CuNO$_{3}$ (copper(I) nitrate) (space group R$\bar{3}$c, #167) | mBJ | median energy of the optical transitions 1.145 eV